Computed values

compound  symmetry  case  method  remark  result
Zn2Si5P4H4  No. 122  -  r2SCANh  -  calculated least direct gap 0.84 eV; density 2.72 g/cm³
Ga3Pd5Y2  No. 36  -  r2SCAN meta-GGA  -  formation energy -0.84 eV/atom
NiRaO3  No. 99  -  r2SCAN meta-GGA  -  density 8.27 g/cm³; energy above competing phases 361 meV/atom; cohesive energy 4.46 eV/atom; states at Fermi level 0.44 per eV per atom
Zn2CdTeIBr3  No. 156  -  r2SCAN meta-GGA  -  bulk modulus 17 GPa
GaNi2RbO6  No. 12  temperature: 300  Boltzmann equation in r2SCAN+U  -  mean lattice thermal conductivity at 300 K by the Boltzmann equation in r2SCAN+U 12.28 W/(m K); lattice thermal conductivity in r2SCAN+U at 300 K in the worst direction 1.83 W/(m K); ratio of the lattice thermal conductivity in r2SCAN+U at 300 K in the best direction to that in the worst 9.7; mean width of the phonons, as a share of their frequency, in r2SCAN+U at 300 K 0.9 %; share of the lattice thermal conductivity that is tunnelling between modes at 300 K by the Boltzmann equation in r2SCAN+U 1.51 %
Bi2Mg4K2TeSe  No. 4  -  r2SCAN+rVV10  -  calculated band gap 1.61 eV
(0001)-oriented La2SrO4 surface  No. 166  -  r2SCAN meta-GGA  -  surface energy 0.41 J/m2
PtCo  No. 141  -  DFT (PBEsol)  -  phonon-limited resistivity at 300 K along the best direction 6.03 μΩ cm; mean spin polarisation of a current that phonons alone scatter 68 %; size of the mean spin polarisation of a current that phonons alone scatter 68 %; largest spin polarisation along any direction of a current that phonons alone scatter 74 %
Fe5AlS8  P3m1  -  r2SCAN meta-GGA  -  net magnetic moment 0.00 μB/atom
(0001)-oriented W2Si3O12 surface  No. 150  -  r2SCAN meta-GGA  may be polar  surface energy 2.08 J/m2
erbium orthoborate  No. 167  -  r2SCAN meta-GGA  -  bulk modulus 159 GPa
Ti18MnMg4LiN24  No. 71  -  r2SCAN meta-GGA  -  net magnetic moment 0.00 μB/atom
(110)-oriented Ti2ZrHf2N5 surface  No. 139  -  r2SCAN meta-GGA  -  work function 2.23 eV
La2Sr2Ge2O9  No. 14  -  r2SCAN meta-GGA  -  density 4.98 g/cm³; energy above competing phases 10 meV/atom; cohesive energy 5.93 eV/atom
(11-21)-oriented tungsten trioxide surface  No. 176  -  r2SCAN+U  -  surface energy 0.31 J/m2
PbBa  No. 63  -  isotropic Eliashberg theory in r2SCAN  -  superconducting temperature by isotropic Eliashberg theory in r2SCAN 0.0 K